First-principles data

When LaYFe2CSi2 (space group Cm) is calculated with DFT (LDA) (remark: doubtful: it includes the strain energy of another functional's geometry), the mixing energy relative to Y2Fe2CSi2 and La2Fe2CSi2 in the C2/m structure is 30.45 meV per atom.